DFT results

Compound; Symmetry; Case; Theory; Remark; Result
orthorhombic palladium monogermanide; -; -; PBEsol; -; density of electronic states g(E) within roughly 0.2 eV on either side of the Fermi level 0.254 states/eV per atom
ZrTi3Si8; Cm; -; PBEsol; -; "lattice parameter a 7.120 angstrom; length of lattice vector b 7.165 angstrom; lattice parameter c 7.080 angstrom"
Ge2BiSbTe5; Cm; neutral vacant Te site (Va_Te) (site 4 of 5), 36-atom supercell, referenced to the pure elements; PET-OMAD-S (machine-learned potential); -; ΔEf 1.42 eV
Al2PAs(11-20); R3m; 5.9 Å thin film; revPBE; -; ionization potential 5.37 eV
Sn3Ge6Si; Cm; neutral Li interstitial, 30-atom cell, from the pure elements; r²SCAN; doubtful: it includes the strain energy of another functional's geometry; ΔEf -0.13 eV
GaInTe5(100); I-4; 7.9 Å thin film; RPBE; -; ionization potential 5.23 eV
TiLi3NaSe4; P-43m; -; PBEsol; -; directional harmonic mean hole mass ⟨1/mh*⟩⁻¹ 1.491 m0
BST50 (BaSrTi2O6); P4/mmm; -; PBEsol; -; E_f -3.25 eV atom⁻¹
LiBeP; P4/nmm; (100) surface, 9.0 Å film; PBE; -; E_surf 0.72 J/m^2
zinc sulfide (ZnS); -; film, in (110) orientation,, film thickness ~10 Å; PBEsol; -; "lattice parameter a 3.786 angstrom; length of lattice vector b 5.355 angstrom; mean nearest-neighbor separation 2.278 angstrom; thickness excluding van der Waals radii 7.860 angstrom"
Zn2PdAu(110); Fm-3m; 4.4 Å thin film; LDA; -; electron work function 4.63 eV
MoWSO3; Amm2; -; PBE; doubtful: it includes the strain energy of another functional's geometry; E_f -1.40 eV atom⁻¹
Ga3In2As5(100); C2; 18.5 Å thin film; PBEsol; -; conduction band minimum below the vacuum level 3.91 eV
L12 Ni3Fe(111); Pm-3m; 8.1 Å thin film; PBE; doubtful: it includes the strain energy of another functional's geometry; E_surf 2.00 J/m^2
Pt2Mo-type Ni2V(010); Immm; 8.9 Å thin film; MACE-MPA-0 (machine-learned potential); -; E_surf 2.88 J/m^2
Bi4AsTe3SeBr; Cm; -; PET-OMat-S+D3(BJ) (machine-learned potential); -; volume per atom 31.4 A^3/atom
MoWTe4; C2/m; two-dimensional (2D) nanosheet, 1-layer slab; r²SCAN; -; conduction band minimum below the vacuum level 3.70 eV
AlIn6(100); C2/m; 17.5 Å thin film; PBE; -; E_surf 0.32 J/m^2
WTaB2; R-3m; neutral vacant W site (Va_W), 28 atoms/cell; PBE; -; "average nearest-neighbor outward relaxation at the defect site -0.051 angstrom; largest atomic shift in the host crystal 0.057 angstrom"
Al3Pt2(10-10); P-3m1; 3.6 Å thin film; PBEsol; -; E_surf 2.13 J/m^2
MoSeTe; Pmn21; two-dimensional (2D) nanosheet, 1-layer slab; r2SCAN+rVV10; -; density of electronic states g(E) within roughly 0.2 eV on either side of the Fermi level 0.175 states/eV per atom
Si2GeN4; P21/m; neutral vacant N site (Va_N) (site 2 of 4), 28 atoms/cell; LDA; doubtful; "net μ_spin per cell 0.275 μ_B; largest local magnetic moment (spin contribution) 0.039 μ_B"
MnFeNi2; I-4m2; (100) surface, 5.3 Å film; PBEsol; -; net magnetization 1.99 Bohr magnetons per atom
Janus SnSSe; -; two-dimensional (2D) nanosheet, 2-layer; r²SCAN; doubtful; ionization potential 6.17 eV